First-principles data

Experimentally, Au (fcc, Fm-3m) has a mean surface energy of 1.4 J/m² (solid surface tension). With DFT (PBE), we obtain for face-centered cubic gold(0 0 1) (slab thickness = 16.3 Å) (remark: doubtful: it includes the strain energy of another functional's geometry) a surface energy of 1.15 J/m².

Calculations on the (10-11) surface of In in R-3m (11.5 Å film) with PW91 (remark: doubtful) yield a density of states within about 0.2 eV of the Fermi level of 0.624 states/eV per atom.